We ran r2SCAN on YInSc8Ga2N12 in C2/m and found that its average distance from Y to its 6 nearest neighbors is 2.304 Å and its average distance from In to its 6 nearest neighbors is 2.268 Å.

We ran LDA on YSc2In3AlGaN8 in Cm and found that its average distance from Y to its 6 nearest neighbors is 2.285 Å and its average distance from Sc to its 6 nearest neighbors is 2.256 Å.

We ran PBEsol on YSc3In2N6 in Pmmm and found that its average distance from Y to its 6 nearest neighbors is 2.317 Å.